compound, symmetry, case, method, result
NiCdO4, Amm2, at 5 GPa, PBE+D3(BJ), electronic density of states near the Fermi level (within about 0.2 eV) 0.487 states/eV per atom; spin polarisation near the Fermi level -16.23 %; maximum local spin moment 0.165 Bohr magnetons
Nb2ZrHfN4, Pmm2, +2% biaxial strain in the (001) plane, r2SCAN+rVV10, electronic density of states near the Fermi level (within about 0.2 eV) 0.420 states/eV per atom
SnZr2CGe2, I-4m2, -1.5% biaxial strain in the (001) plane, r²SCAN, electronic density of states near the Fermi level (within about 0.2 eV) 0.392 states/eV per atom; ⟨σ∥⟩ (tension positive) -1.140 GPa
GaIn2B2P5, R3m, -, PBEsol, electronic density of states near the Fermi level (within about 0.2 eV) 0.068 states/eV per atom